First-principles data

ordered In$_{0.75}$Al$_{0.25}$As (space group P$\bar{4}$3m), Rh incorporated on the In sublattice, chemically ordered alloy / DD-RSH-CAM / distance between Rh and its nearest neighbor As in the +2 charge state 2.37 Å / magnitude of the Rh displacement from its lattice site for defect charge +2 0.02 Å / distance between Rh and its nearest neighbor As in the +1 charge state 2.39 Å / magnitude of the Rh displacement from its lattice site for defect charge +1 0.04 Å / distance between Rh and its nearest neighbor As in the 0 charge state 2.43 Å / magnitude of the Rh displacement from its lattice site for defect charge 0 0.01 Å